## gas-phase reaction Li(triaz) → Li + triaz, triaz: 1,3-diisopropyltriazenido
a collision-limit estimate on r²SCAN-D4//PBE0-D3(BJ) results
remark: not checked against measurements
upper-limit estimate of log10(k$_∞$ / s⁻¹) at T = 200 °C: -19.9
upper-limit estimate of log10(k$_∞$ / s⁻¹) at T = 300 °C: -13.4
upper-limit estimate of log10(k$_∞$ / s⁻¹) at T = 400 °C: -8.9

## α-quartz SiO2 (space group P3221), Mg on Si's site next to Sn on Si's site, charge -2
r2SCAN results
Bader charge of one O atom 3.3 Å from the defect center: -1.48 e
Bader charge of one Si atom 3.4 Å from the defect center: 3.21 e
Bader charge of one Si atom 3.6 Å from the defect center: 3.22 e
Bader charge of one Si atom 3.7 Å from the defect center: 3.20 e
Bader charge of one Si atom 3.9 Å from the defect center: 3.20 e
Bader charge of one Si atom 4.1 Å from the defect center: 3.22 e

## orthorhombic molybdenum trioxide, potassium interstitial
DD-RSH-CAM results
remark: a lower state may be missing; the carriers may be the host's own; this method missed its lab check
(+/0) CTL above the VBM: 3.80 eV
(+/0) CTL below the CBM: 0.77 eV

## a free-standing (001) film of 6 cation layers cut from non-polar orthorhombic (Pbcn) Hf0.5Zr0.5O2, indexed on a 5.0 × 5.7 × 5.2 Å cell, Hf and Zr in alternate planes, with 1 H2O taken up on each face per 28 Å² cell
r²SCAN+rVV10 results
remark: not checked against measurements
distance between cation planes 1 and 2, counting inward from the surface (average of top and bottom faces): 2.630 angstrom
distance between cation planes 2 and 3, counting inward from the surface (average of top and bottom faces): 2.604 angstrom
distance between cation planes 3 and 4, counting inward from the surface (average of top and bottom faces): 2.606 angstrom

## bare Ru(0001) slab, As atom (bonded to 3 H, and to Ru of the surface) of intact adsorbed AsH3, adsorbed at an areal density of 0.99/nm²
PBEsol ΔSCF on r²SCAN+rVV10 geometries results
remark: its lab check passed, but had no case like this; its calibration, in a metal, may not carry over; at best metastable, as a reacted form is lower
arsenic 3d5/2 electron binding energy below the Fermi level after calibration against a single experimental peak: 42.34 eV

## H_i in a melt-quenched a-InGaZnO$_4$ model, dT/dt = -3 K/ps during the quench, E$_F$ at the CBM, referenced to ½H$_2$
HISS results
remark: a learned potential made the glass; not checked against measurements; some of its traps are shallow in r2SCAN, and may ionise in a larger cell
root-mean-square deviation of the formation energy from its site average, charge -1: 0.32 eV

## W(110) (clean surface), reaction [C3H7O]* + Hf(NMe2)4 → NMe2* + [C3H7O]Hf(NMe2)3 (Hf(NMe2)4 = tetrakis(dimethylamido)hafnium) at a full inhibitor layer of isopropanol (bound by iPrOH → C3H7O* + ½ H2; 4.0 per nm²), less one molecule per cell,, 1.48 nm² of surface per supercell
rev-vdW-DF2//r²SCAN+rVV10 results
remark: not checked against measurements; from a constrained structure, not a true saddle
transition-state energy referenced to the reactants at infinite separation: 0.93 eV
E$_a$ from the adsorbed state: 1.53 eV

## wurtzite Al0.67Sc0.33N with Y on 16.7% of the cation sites, (0001) film at 0% biaxial strain, one quasi-random Al24Sc16Y8N48 cell
r²SCAN+rVV10 results
remark: this method missed its lab check
high-frequency relative permittivity ε$_∞$ perpendicular to c: 5.41
high-frequency dielectric constant parallel to the c axis: 5.60